First-principles data

With r2SCAN, from the elastic constants, we obtain for orthorhombic indium sulfide (InS) [No. 58] a longitudinal elastic wave velocity of the polycrystalline aggregate of 3.30 km s⁻¹, a polycrystalline shear wave velocity vs of 1.99 km s⁻¹ and a Debye temperature θD calculated from elastic constants of 213 K.

With Boltzmann equation in r2SCAN+U, we obtain for monoclinic sodium copper oxide (NaCuO2) [No. 12] (temperature: 300, grain: 20) an orientation-averaged phonon thermal conductivity at T = 300 K from r²SCAN+U Boltzmann transport calculations of 18.45 W/(m K), a minimum over directions of the lattice thermal conductivity κl at 300 K from Boltzmann transport using r2SCAN with a Hubbard U correction of 5.88 W/(m K), a lattice thermal conductivity anisotropy κ_max/κ_min at 300 K (r2SCAN+U, BTE) of 6.77, a r2SCAN+U BTE mode-averaged phonon linewidth normalized by frequency at 300 K of 1.85 %, a wave-like tunneling fraction of the lattice thermal conductivity at 300 K from the Boltzmann transport equation with r2SCAN+U of 1.16 % and an orientationally averaged lattice contribution to the thermal conductivity for a crystallite size of 20 nm at 300 K (DFT+U, r2SCAN functional) of 8.77 W/(m K).

Calculations on orthorhombic scandium germanide (ScGe2) [No. 63] with PBEsol yield a volume per atom of 17.8 Å³ per atom.

With r2SCAN, we obtain for tetragonal Ba3Yb2O5Te [No. 123] a heat of formation of -3.00 eV atom⁻¹.